Formula	Symmetry	Case	Functional	Calculated electronic band gap [eV]
HfVN2	P-6m2	(11-20) surface, 4.4 Å film	PBEsol	0.00